Q: What does r²SCAN give for amorphous Al$_{0.35}$Hf$_{0.23}$Lu$_{0.23}$Ti$_{0.19}$O$_{1.71}$ (remark: a learned potential made the glass)?
A: The static relative permittivity is 15.1.

Task: estimate the r²SCAN result for amorphous Zr$_{0.54}$Ta$_{0.27}$Hf$_{0.19}$O$_{2.135}$ (remark: a learned potential made the glass).
Answer: static relative permittivity 22.5

Task: estimate the r²SCAN result for amorphous Ga50In43Zn7 oxide (remark: a learned potential made the glass).
Answer: static relative permittivity 12.6

Task: estimate the r²SCAN result for amorphous Ta$_{0.63}$La$_{0.27}$Si$_{0.1}$O$_{2.18}$ (remark: a learned potential made the glass).
Answer: static relative permittivity 17.4

Task: estimate the r²SCAN result for amorphous Hf52Si28Nb20 oxide (remark: a learned potential made the glass).
Answer: static relative permittivity 12.3

Task: estimate the r²SCAN result for amorphous Hf$_{0.48}$Y$_{0.35}$Al$_{0.11}$Ti$_{0.06}$O$_{1.77}$ (remark: a learned potential made the glass).
Answer: static relative permittivity 19.1

Q: What does r²SCAN give for amorphous Zn$_{0.72}$Al$_{0.28}$O$_{1.14}$ (remark: a learned potential made the glass)?
A: The static relative permittivity is 10.8.

Q: What does r²SCAN give for amorphous Si$_{0.57}$La$_{0.43}$O$_{1.785}$ (remark: a learned potential made the glass)?
A: The static relative permittivity is 11.9.

Task: estimate the r²SCAN result for amorphous Zr$_{0.52}$Hf$_{0.25}$La$_{0.23}$O$_{1.885}$ (remark: a learned potential made the glass).
Answer: static relative permittivity 23.3

Task: estimate the r²SCAN result for amorphous Hf76Y18La6 oxide (remark: a learned potential made the glass).
Answer: static relative permittivity 20.1

Task: estimate the r²SCAN result for amorphous In$_{0.57}$Zn$_{0.29}$Al$_{0.14}$O$_{1.355}$ (remark: a learned potential made the glass).
Answer: static relative permittivity 14.8

Task: estimate the r²SCAN result for amorphous Si$_{0.64}$Mg$_{0.27}$Ca$_{0.09}$O$_x$N$_y$ (N/(N+O) = 0.23) (remark: a learned potential made the glass).
Answer: static relative permittivity 8.81